Computed values

Crystal, Space group, Case, Method, Remark, A_iso(⁶⁹Ga) [MHz], Anisotropic part (A∥ − a_iso)/2 of the ⁶⁹Ga hyperfine interaction [MHz]
alpha-gallium nitride, -, "substitutional manganese impurity at the gallium site (Mn_{Ga}), charge 0, spin 2, about C3v symmetry, nucleus: Ga with 4 N at 1.93 to 1.96 Å, 3.19 Å from the atom with the most spin, mean of 6 alike", DD-PBE0 on HSE06 geometries, the isotropic part lacks core polarization, 13.8, 0.92
low quartz (silica), -, "substitutional gallium impurity at the silicon site (Ga_{Si}), charge +1, spin 1, about C1 symmetry, nucleus: Ga with 4 O at 1.74 to 1.93 Å, part of the defect, 1.89 Å from the atom with the most spin", PBEsol on HSE06 geometries, "HSE06, which gave the structure, may spread the hole too far; the isotropic part lacks core polarization", -63.9, 1.52
zinc-blende GaAs, F-43m, "interstitial C, charge +1, spin 1/2, about C2v symmetry, nucleus: Ga with 4 As at 2.44 to 2.45 Å, 7.33 Å from the atom with the most spin, mean of 4 alike", r2SCAN on HSE06 geometries, the isotropic part lacks core polarization; in a test radical the isotropic part was over 25% off the all-electron value, 9.12, 0.78
InGaZnO4 (IGZO), No. 10, "Tc at the Ga position, Ga and Zn ordered in rows, charge +3, spin 1/2, about Cs symmetry, nucleus: Ga with 5 O at 1.84 to 2.09 Å, 3.44 Å from the atom with the most spin, mean of 2 alike", r2SCAN on HSE06 geometries, the isotropic part lacks core polarization; in a test radical the isotropic part was over 25% off the all-electron value, 9.72, 0.62
zinc blende gallium phosphide, -, "missing gallium atom (v_{Ga}), charge -1, spin 1, about C3v symmetry, nucleus: Ga with 4 P at 2.36 to 2.37 Å, 4.61 Å from the atom with the most spin, mean of 3 alike", DD-PBE0 on HSE06 geometries, the isotropic part lacks core polarization, -4.87, -0.13
monoclinic gallium oxide, -, "nitrogen interstitial defect (Nᵢ), charge +1, spin 1, about Cs symmetry, nucleus: Ga with 4 O at 1.79 to 2.01 Å, 2.69 Å from the atom with the most spin", HSE06, the isotropic part lacks core polarization, 25.9, 5.30
α-Al2O3, R-3c, "Ga on Al's site, charge -1, spin 1/2, about C3 symmetry, nucleus: Ga with 6 O at 2.00 to 2.26 Å, part of the defect and with the most spin", DD-PBE0 on HSE06 geometries, this charge is never the stable one; the isotropic part lacks core polarization, 9341, 5.20
monoclinic ordered Hf₀.₅Zr₀.₅O₂, "Pc, no. 7", "substitutional gallium impurity at the hafnium site (Ga_{Hf}), polar orthorhombic phase, Hf and Zr in alternate (001) planes, charge -2, spin 1/2, about C1 symmetry, nucleus: Ga with 3 O at 1.96 to 2.12 Å, part of the defect and with the most spin", r2SCAN on HSE06 geometries, this charge is never the stable one; the isotropic part lacks core polarization; in a test radical the isotropic part was over 25% off the all-electron value, 7417, 39.7